Task: estimate the r2SCAN result for Ca4CdSnPb in R-3m, no. 166 (2 + 2 superlattice).
Answer: volume 31.8 Å³ per atom